Simulation summary

mBJ run on Pb₂ZnSi₂O₇ (P-42₁m) finished: theoretical excess of the least direct gap over the band gap in mBJ = 0.00 eV
mBJ run on Cd2NbSbO7 (Ima2) finished: theoretical excess of the least direct gap over the band gap in mBJ = 0.10 eV